First-principles data

Crystal  Space group  Case  Theory  Remark  Result
Pt8Ti  I4/mmm  -  r2SCAN+SOC  -  mean density of states in a window of roughly ±0.4 eV centred on E_F 0.819 states/eV per atom
AlC3Nb4  P63/mmc  P dopant on a C site (site 1 of 2), dopant: P, 4.17%  GGA-PBEsol  -  mean density of states in a window of roughly ±0.4 eV centred on E_F 0.331 states/eV per atom
ZnVO3  Cmcm  (010) surface, 15.2 Å film  r²SCAN  -  electron affinity χ 4.44 eV
KMgH9C2O10  P-1  neutral vacancy on the H sublattice (site 1 of 5), relative to the pure elements, supercell of 46 atoms  r2SCAN+D3(BJ)-ATM  -  formation energy 2.69 eV
BrC3Cl5Y6  Cm  -  r2SCAN+D3(BJ)  -  E_f -1.87 eV per atom
Ni2YZn4  -  thin film exposing the (100) face, thickness: approx. 10 Å, indexing: ordered cell  HISS  -  work function 4.03 eV
Nb2Ta5Ti  I4/mmm  neutral Ta on the Nb site, relative to the pure elements, supercell of 32 atoms  GGA-PBEsol  -  formation energy 0.01 eV
Mo3Ta2  I4/mmm  vanadium dopant on a Mo site (14-fold site), substituted fraction x = 1/15  HISS  -  mean density of states in a window of roughly ±0.4 eV centred on E_F 0.549 states/eV per atom
Cu2LiSe4Ta  P-42m  W dopant on a Ta site, substituted fraction x = 1/4  vdW-DF-C09  -  theoretical largest spacing between adjacent energy levels near the Fermi level 1.191 eV; theoretical energy gap between occupied and unoccupied states 0.000 eV
Ti4Mo2CoNi  I4/mmm  -  LAK  -  mean density of states in a window of roughly ±0.4 eV centred on E_F 0.887 states/eV per atom
GeO5Sn3  P21  neutral vacancy on the Sn sublattice (site 2 of 3), relative to the pure elements, supercell of 36 atoms  SevenNet-l3i5 (machine-learned potential)  -  formation energy 1.67 eV
As2K5Rb  P3m1  (11-20) facet, 5.8 Å thin film  r²SCAN  -  surface energy 0.19 J m-2
Fe2P2O7 (iron(II) diphosphate)  C2/m  neutral vacancy on the O sublattice (site 3 of 3), relative to the pure elements, supercell of 33 atoms  GGA-PBEsol  -  formation energy 3.44 eV
AlC2GeNb4  P-6m2  -  GGA-PBEsol  -  bulk modulus B 193 GPa
Bi2FeHfO6  P21/c  (010) facet, 12.0 Å thin film  HSE  -  largest atomic spin magnetic moment 3.510 μ_B
AsIn2Sb  Pm  P dopant on a Sb site (site 3 of 3), substituted fraction x = 1/6  r²SCAN  -  lattice parameter along the a axis 6.278 Å; lattice parameter b 4.439 Å; lattice constant c 13.32 Å; mean dopant-site bond length (CN = 4) 2.589 Å; ΔV/V (per-atom volumes) -2.609 %
As2ClFMg2O8Pb2  C2  -  GGA-PBEsol  -  electron effective mass 1.31 m_0
Ge3Si2C3  Fmm2  neutral C-on-Ge antisite (next to 2 Ge and 2 Si), 40-atom cell, from the pure elements  DFT-LDA  doubtful: it includes the strain energy of another functional's geometry  formation energy -0.43 eV
Pd2Pt6Rh  Immm  -  vdW-DF-C09  -  mean density of states in a window of roughly ±0.4 eV centred on E_F 1.643 states/eV per atom
YZr11  P6/mmm  Hf substituting for Y, 1 in 4  PET-OMat-S (machine-learned potential)  -  energy of substitution 0.06 eV
Mg2Si (dimagnesium silicide)  Fm-3m  Ga dopant on a Mg site, substituted fraction x = 1/16  PET-OMAD-S (machine-learned potential)  -  energy of substitution 0.68 eV
scheelite-type strontium chromate(VI)  -  (001) facet, 6.1 Å thin film  r²SCAN  -  surface energy 0.46 J m-2
Fe2MnNi2Pd  P4/mmm  (110) facet, 5.5 Å thin film  r2SCAN+rVV10  -  mean density of states in a window of roughly ±0.2 eV centred on E_F 0.631 states/eV per atom; spin polarization around the Fermi energy -56.47 %; largest atomic spin magnetic moment 4.125 μ_B
CuGa2LaPt4  R-3m  -  r²SCAN  -  lattice parameter along the a axis 4.253 Å; lattice constant c 26.72 Å